{"compound": "monoclinic Ca₂CuIn₃", "space_group": "Cm", "method": "DFT (r2SCAN)", "total magnetic moment per atom [μB/atom]": 0.00}
{"compound": "orthorhombic Ba₄Dy₂Cu₆NiO₁₅", "space_group": "Cmmm", "method": "DFT (r2SCAN)", "density [g/cm3]": 6.91, "energy relative to the most stable decomposition products [meV atom⁻¹]": 18, "density of states at the Fermi level [per eV per atom]": 0.11}
{"compound": "9R-BaMnO₃(101̄1) surface", "method": "r2SCAN+U", "remark": "with the NH3 split", "ΔE_ads(NH₃) at a metal/metalloid cation site [eV]": -0.98, "cation-site adsorption energy of H₂O relative to that of NH₃ [eV]": -0.04}
{"compound": "cubic Sc₃MgN", "space_group": "Pm3̄m", "method": "hybrid DFT (HSE06)", "calculated energy band gap [eV]": 0.00}
{"compound": "Ti2Zn3", "space_group": "P4/m", "system": "(100) surface", "method": "DFT (r2SCAN)", "specific surface energy [J m-2]": 1.74}
{"compound": "cubic La₄Ge₃", "space_group": "I4̄3d", "method": "DFT (r2SCAN)", "elongation ratio of the Wulff shape": 1, "flatness of the equilibrium crystal shape": 1, "weighted surface energy of the Wulff shape [J m-2]": 0.99, "nanoparticle formation energy (size 5 nm) [eV/atom]": -0.750, "particle sphericity from the Wulff construction": 0.98, "proportion of the equilibrium crystal habit covered by {100} faces [%]": 6}
{"compound": "Sr24CrHf3O32", "space_group": "P4/mmm", "method": "DFT (r2SCAN)", "remark": "the magnetic order is undecided", "maximum local moment m_max [Bohr magnetons]": 1.74, "Js [T]": 0.02, "energy gain of the FM state over the most stable alternative spin configuration [meV per magnetic atom]": 0.0}
{"compound": "monoclinic VCrSi₄", "space_group": "P2", "method": "DFT (r2SCAN)", "density [g/cm3]": 4.93, "energy relative to the most stable decomposition products [meV atom⁻¹]": 23, "E_coh per atom [eV/atom]": 4.81, "density of states at the Fermi level [per eV per atom]": 0.28}
{"compound": "Ag2Ta4O11", "space_group": "R-3c", "method": "hybrid DFT (HSE06)", "formation energy per atom [eV/atom]": -2.46}
{"compound": "tetragonal ZrAuGa₂", "space_group": "P4/mmm", "method": "DFT (r2SCAN)", "total magnetic moment per atom [μB/atom]": 0.00}
{"compound": "As2TeSe6", "space_group": "C2/m", "system": "(20-1) surface", "method": "r2SCAN+D4", "specific surface energy [J m-2]": 0.17}
{"compound": "Ag2GaAlSe4", "space_group": "I-4", "method": "r2SCAN+rVV10", "density [g/cm3]": 5.35, "energy relative to the most stable decomposition products [meV atom⁻¹]": 1, "E_coh per atom [eV/atom]": 3.60}
{"compound": "orthorhombic TiNiAs", "space_group": "Pnma", "method": "DFT (r2SCAN)", "ΔE for the lowest-energy site swap of two unlike atoms [eV]": 1.81}
{"compound": "cubic MgTe", "space_group": "F4̄3m", "system": "Cu_Mg center", "method": "r2SCAN+rVV10, against HSE06's band edges", "EC − ED [eV]": 3.03, "acceptor transition level relative to the valence band maximum [eV]": 1.04, "trap depth of the deepest defect level, relative to the nearest band edge [eV]": 1.04}
{"compound": "monoclinic Fe₅Co₄Ge(1 1 0) surface", "space_group": "C2/m", "method": "DFT (r2SCAN)", "workfunction [eV]": 4.46}
{"compound": "monoclinic Ti₂V₂C₃", "space_group": "C2/m", "method": "r2SCAN+rVV10", "formation energy per atom [eV/atom]": -0.84}
{"compound": "tetragonal LiAgIn₂Te₄(1 0 2) surface", "space_group": "I4̄", "method": "r2SCAN+rVV10", "specific surface energy [J m-2]": 0.44}
{"compound": "orthorhombic B₂S₃", "space_group": "Cmcm", "method": "DFT (r2SCAN)", "formation energy per atom [eV/atom]": -0.44, "measured": "B2S3 (phase not stated): formation enthalpy = -240.6 kJ/mol (298 K)"}
{"compound": "monoclinic Hf₂₄Mo₈C₃₂N", "space_group": "Cm", "system": "spin polarisation off", "method": "DFT (r2SCAN)", "formation energy per atom [eV/atom]": -0.77}
{"compound": "Cs2LiVO4", "space_group": "Cmc21", "method": "r2SCAN+rVV10", "formation energy per atom [eV/atom]": -2.50}
{"compound": "triclinic Ba₇La₁₆Cu₄Pt₄SnO₄₀", "space_group": "P1", "method": "r2SCAN+U", "density [g/cm3]": 7.36, "energy relative to the most stable decomposition products [meV atom⁻¹]": 53}
{"compound": "trigonal ZnS₂O₆F₂", "space_group": "P3̄", "method": "r2SCAN+rVV10", "total magnetic moment per atom [μB/atom]": 0.00}
{"compound": "tetragonal Zn₅In₂Te₈", "space_group": "I4̄m2", "method": "r2SCAN+rVV10", "density [g/cm3]": 5.70, "energy relative to the most stable decomposition products [meV atom⁻¹]": 10, "E_coh per atom [eV/atom]": 2.74}
{"compound": "tetragonal La₃Nb₂N₆(1 0 3) surface", "space_group": "I4/mmm", "method": "the study of adsorption in HSE06+D4 (starting from r2SCAN's structures)", "H adsorption energy (HSE06+D4) [eV]": -1.14, "Cl adsorption energy (HSE06+D4) [eV]": -3.59, "hydrogen adsorption energy minus chlorine adsorption energy using HSE06 with the D4 dispersion correction [eV]": 2.44}